According to PET-OMAD-S (machine-learned potential), Ru6W in Immm, no. 71 has a bulk modulus of 311 GPa.
At the DFT-LDA level, Ni7Nb in Fm-3m, no. 225 (remark: doubtful) shows a volume of 10.9 Å³ per atom.
At the EAM (force field) level, AgPt6Zr in Amm2, no. 38 shows a volume of 16.1 Å³ per atom.
According to DFT (PBEsol), Co3Rh2 in Fmmm, no. 69 (under 10 GPa) has a volume of 11.7 Å³ per atom.
At the r2SCAN meta-GGA level, Ir13Cr3 in Amm2, no. 38 (remark: doubtful: two programs disagree under PBEsol) shows a largest spin moment on one atom of 2.486 μB.
At the SCAN level, HgCaGe in Pnma, no. 62 shows a reflectance at 589 nm of 59.19 %, a refractive index at 193 nm of 1.025 and an extinction coefficient at 193 nm of 1.802.
At the MACE-MPA-0 (machine-learned potential) level, SnAu5As2 in Immm, no. 71 (remark: doubtful: it relaxed to a cell whose proportions differ from the given one's by over 8%) shows a bulk modulus of 86 GPa.
According to PBEsol+D3, carbon dioxide-III (under 6 GPa) has an electron effective mass of 1.16 electron masses.